C49 HfGe2(110) surface, film 14.7 angstroms in thickness by HSE06 hybrid DFT -> calculated electronic band gap 0.0 eV; vs lab value: bulk HfGe2 (Cmcm): band gap = 0 eV (a metal, no gap)
Ni2 Pd1 Zn3(110) surface [P4/mmm], film 7.8 angstroms in thickness by HSE06 hybrid DFT -> calculated electronic band gap 0.0 eV
Ca1 Cu2 Mg2 [I4/mmm] by HSE06 hybrid DFT -> calculated electronic band gap 0.0 eV
Ru1 Sb2 Y1(101) surface [P4/nmm], film 11.8 angstroms in thickness by HSE12s -> calculated electronic band gap 0.0 eV
C2 Ge3 Si3 Sn2(100) surface [I-4m2], film 7.5 angstroms in thickness by HSE06 hybrid DFT -> calculated electronic band gap 0.0 eV
lautite (CuAsS) by vdW-DF3-opt2 -> calculated electronic band gap 0.0 eV
As2 Ga3 In1 N2(11-20) surface [R3m], film 5.4 angstroms in thickness by HSE06 hybrid DFT -> calculated electronic band gap 1.1 eV
Al3 V5(100) surface [I4/mmm], film 7.3 angstroms in thickness by HISS -> calculated electronic band gap 0.0 eV